DFT results

substitutional W on the Se sublattice next to an adjacent V_Se in the same Se sublayer of unsupported monolayer 2H-WSe2 was studied in HSE06 (remark: such values missed their lab check), where its ε(+/2+) − E_v equals -0.47 eV, its E_c − ε(+/2+) equals 2.54 eV, its absolute (+2/+1) transition level (vacuum level = 0) equals -5.94 eV, its ε(0/+) − E_v equals 0.36 eV, its E_c − ε(0/+) equals 1.71 eV and its absolute (+1/0) transition level (vacuum level = 0) equals -5.11 eV.
A Be(Mo) center in 2H-moly disulfide was studied in HSE06, where its ε(-/0) − E_v equals 0.35 eV, its E_c − ε(-/0) equals 1.10 eV, its ε(2-/-) − E_v equals 0.96 eV and its E_c − ε(2-/-) equals 0.49 eV.
A Hf(i) center in baddeleyite-type hafnium(IV) oxide (spin magnetic moments of 0 and 1 μB in charge states +4 and +3, respectively) was studied in DD-r²SCAN (remark: an unsure charge correction), where its ε(3+/4+) − E_v equals 3.69 eV and its E_c − ε(3+/4+) equals 2.89 eV.
H adatom on freestanding monolayer 1T-SnSe2 was studied in r²SCAN+rVV10 (remark: a shallow level, mostly set by the cell's size; depends on the cell's size; such values missed their lab check), where its ε(0/+) − E_v equals 0.78 eV, its E_c − ε(0/+) equals 0.33 eV and its absolute (+1/0) transition level (vacuum level = 0) equals -5.56 eV.
Within HSE06, an Ir(Zr) center in zirconium(IV) oxide (ZrO2) (Pca2_1) (remark: spin-orbit coupling matters here, and is left out; less sure for a partly filled d or f shell; the host's gap may be too narrow) is found to have an ε(+/2+) − E_v of 1.15 eV, an E_c − ε(+/2+) of 4.38 eV, an ε(0/+) − E_v of 1.85 eV, an E_c − ε(0/+) of 3.68 eV, an ε(-/0) − E_v of 2.64 eV and an E_c − ε(-/0) of 2.89 eV.
Within r²SCAN with HSE06 band edges, a B(i) center in magnesium aluminium oxide spinel (remark: a lower state may be missing; a charge may not be stable; the host's gap may be too narrow) is found to have an ε(2-/-) − E_v of 6.95 eV and an E_c − ε(2-/-) of 0.23 eV.
Within G₀W₀@r²SCAN + r²SCAN relaxation energies, a Pt(Si) center in beta-trisilicon tetranitride (P6_3/m) (remark: spin-orbit coupling matters here, and is left out; less sure for a partly filled d or f shell; a charge may not be stable; the carriers may be the host's own; the host's gap may be too narrow; not converged with the cell's size; not checked against measurements) is found to have an ε(+/2+) − E_v of 0.18 eV.
A Na(Y) center in YAG (yttrium aluminium garnet) (Ia-3d) was studied in HSE06 (remark: the host's gap may be too narrow), where its ε(2-/-) − E_v equals 1.36 eV and its E_c − ε(2-/-) equals 4.94 eV.
A V(Zn) center in wurtzite zinc monoxide (spin magnetic moments of 1 and 0 μB in charge states -1 and -2, respectively) was studied in DD-r²SCAN, where its ε(2-/-) − E_v equals 1.61 eV and its E_c − ε(2-/-) equals 1.74 eV.
Within DD-RSH-CAM, interstitial Zn in B-Ta2O5 (C2/c) (remark: a lower state may be missing; this method missed its lab check) is found to have an ε(+/2+) − E_v of 5.06 eV and an E_c − ε(+/2+) of 0.59 eV.
an added ruthenium atom in amorphous silicon oxycarbide with 9% C and no H (averaged over cells with only the lowest-energy site of each counted) was studied in DD-PBE0 on r²SCAN geometries (remark: not checked against measurements; the glass is a bond-switching model), where its ε(-/0) − E_v equals 5.39 eV.
interstitial Rh in amorphous Si3N4 (averaged over cells with only the lowest-energy site of each counted) was studied in PBEsol on r²SCAN geometries (remark: not checked against measurements; a learned potential made the glass; the guest binds to a flaw of the glass in some cells; this method may prefer other sites), where its ε(-/+) − E_v equals 1.32 eV.